Simulation summary

At the r²SCAN level, Nb11Ru (Immm) shows a shear modulus of 36.5 GPa, a Young's modulus of 103 GPa, a Poisson ratio of 0.41, a density of 8.86 g/cm³, a hydrostatic bulk modulus of 186 GPa and a universal anisotropy index of 1.7.
At the r²SCAN level, Ag4Au4Ga (I4/mmm) shows a shear modulus of 23.3 GPa, a Young's modulus of 65.8 GPa, a Poisson ratio of 0.41, a density of 13.8 g/cm³, a hydrostatic bulk modulus of 123 GPa and a universal anisotropy index of 1.7.
According to r²SCAN, tetragonal NbRuRhGe (I-4m2) has a shear modulus of 63.6 GPa, a Young's modulus of 175 GPa, a Poisson ratio of 0.38, a density of 10.4 g/cm³, a hydrostatic bulk modulus of 243 GPa and a universal anisotropy index of 2.5.
According to r²SCAN+U, rhombohedral MnTi(BO3)2 (R-3) has a shear modulus of 78.4 GPa, a Young's modulus of 201 GPa, a Poisson ratio of 0.28, a density of 3.82 g/cm³, a hydrostatic bulk modulus of 148 GPa and a universal anisotropy index of 0.99.
According to r²SCAN, orthorhombic Ag3SF2 (Immm) has a shear modulus of 8.7 GPa, a Young's modulus of 25.2 GPa, a Poisson ratio of 0.45, a density of 6.85 g/cm³, a hydrostatic bulk modulus of 75.7 GPa and a universal anisotropy index of 2.6.
At the r²SCAN level, orthorhombic Nb2RhAu2 (Immm) shows a shear modulus of 52.2 GPa, a Young's modulus of 144 GPa, a Poisson ratio of 0.38, a density of 13.7 g/cm³, a hydrostatic bulk modulus of 201 GPa and a universal anisotropy index of 8.9.
According to r²SCAN+rVV10, orthorhombic RbTh2Se6 (Immm) has a shear modulus of 24.6 GPa, a Young's modulus of 62.2 GPa, a Poisson ratio of 0.26, a density of 6.42 g/cm³, a hydrostatic bulk modulus of 40.3 GPa and a universal anisotropy index of 1.2.
At the r²SCAN level, monoclinic Sr2PdGe2 (C2/m) shows a shear modulus of 25.6 GPa, a Young's modulus of 65.7 GPa, a Poisson ratio of 0.28, a density of 5.47 g/cm³, a hydrostatic bulk modulus of 48.3 GPa and a universal anisotropy index of 0.36.
At the r²SCAN level, orthorhombic Y2PdAuAl4 (Amm2) shows a shear modulus of 62.9 GPa, a Young's modulus of 157 GPa, a Poisson ratio of 0.24, a density of 6.40 g/cm³, a hydrostatic bulk modulus of 100 GPa and a universal anisotropy index of 0.50.
At the r²SCAN level, tetragonal LaYIr2P2O2 (P4mm) shows a shear modulus of 60.0 GPa, a Young's modulus of 156 GPa, a Poisson ratio of 0.30, a density of 8.90 g/cm³, a hydrostatic bulk modulus of 120 GPa and a universal anisotropy index of 1.3.
At the r²SCAN level, NiAs-type CrTe (P63/mmc) shows a shear modulus of 20.1 GPa, a Young's modulus of 54.7 GPa, a Poisson ratio of 0.36, a density of 6.28 g/cm³, a hydrostatic bulk modulus of 65.4 GPa and a universal anisotropy index of 0.26. In experiments on it, the bulk modulus is 45.2 GPa.
According to r²SCAN, orthorhombic Nd2SiO4Se (Pbcm) has a shear modulus of 59.0 GPa, a Young's modulus of 150 GPa, a Poisson ratio of 0.27, a density of 6.18 g/cm³, a hydrostatic bulk modulus of 111 GPa and a universal anisotropy index of 0.10. When Nd2SiO4Se (Pbcm) is measured, the density is 6.246 g/cm³ (orthorhombic, 111 K, X-ray density).